HISS + transition-state theory with r²SCAN prefactors predicts that interstitial H in amorphous In-Ga oxide (In:Ga = 3:1) (180-atom sample no. 5) (remark: a learned potential made the glass; the activation energy is too high, to judge by measurements) has a log10 of the diffusivity's Arrhenius prefactor in cm²/s (charge +1, 100 to 400 °C) of -0.7.
HSE06 (relaxed in HSE06) + transition-state theory with r²SCAN prefactors gives H interstitial in 3:1:1 (In:Ga:Zn) amorphous In-Ga-Zn oxide (168-atom sample no. 5) (remark: a learned potential made the glass; the activation energy is too high, to judge by measurements) a log10 of the diffusivity's Arrhenius prefactor in cm²/s (charge +1, 100 to 400 °C) of -1.1.
HSE06 (relaxed in HSE06) + transition-state theory with r²SCAN prefactors gives an O vacancy in amorphous InGaZnO4 of low density (5.53 g/cm³) (168-atom sample no. 3) (remark: a learned potential made the glass; not checked against measurements; corrected for the glass's own relaxation) a log10 of the diffusivity's Arrhenius prefactor in cm²/s (charge +2, 100 to 400 °C) of -1.6.
HSE06 + transition-state theory with r²SCAN prefactors gives V_O in a-In-Ga-Zn-O (In:Ga:Zn = 1:3:6) (154-atom sample no. 8) (remark: a learned potential made the glass; not checked against measurements) a log10 of the diffusivity's Arrhenius prefactor in cm²/s (charge +2, 100 to 400 °C) of -1.2.
HISS + transition-state theory with r²SCAN prefactors predicts that interstitial H in amorphous In-Ga oxide (In:Ga = 2:1) (180-atom sample no. 3) (remark: a learned potential made the glass; the activation energy is too high, to judge by measurements) has a log10 of the diffusivity's Arrhenius prefactor in cm²/s (charge +1, 100 to 400 °C) of -0.7.
HISS + transition-state theory with r²SCAN prefactors gives interstitial H in amorphous In-Ga-Zn oxide (In:Ga:Zn = 4:2:3) (168-atom sample no. 4) (remark: a learned potential made the glass; the activation energy is too high, to judge by measurements) a log10 of the diffusivity's Arrhenius prefactor in cm²/s (charge +1, 100 to 400 °C) of -0.6.
HSE06 (relaxed in HSE06) + transition-state theory with r²SCAN prefactors predicts that H interstitial in 4:1:1 (In:Ga:Zn) amorphous In-Ga-Zn oxide (174-atom sample no. 6) (remark: a learned potential made the glass; the activation energy is too high, to judge by measurements) has a log10 of the diffusivity's Arrhenius prefactor in cm²/s (charge +1, 100 to 400 °C) of 0.4.
HSE06 (relaxed in HSE06) + transition-state theory with r²SCAN prefactors gives interstitial H in amorphous In2O3 (180-atom sample no. 2) (remark: a learned potential made the glass; the activation energy is too high, to judge by measurements) a log10 of the diffusivity's Arrhenius prefactor in cm²/s (charge +1, 100 to 400 °C) of -1.5.